Computed values

According to DFT-PBE, tetragonal ordered InAs0.5P0.5 [P-4m2] (remark: without LO-TO splitting) has a highest zone-center phonon of 278 cm-1.

At the DFT-PBEsol level, monoclinic WCrB8 [C2/m] (ε_biax = +2.4% in the (010) plane) shows a lattice constant a of 7.619 Å, a lattice constant b of 2.874 Å, a lattice constant c of 7.584 Å, a density of 6.517 g/cm³, a mean distance to the nearest neighbour of 1.874 Å and a shortest distance from B to its first shell of neighbours of 1.779 Å.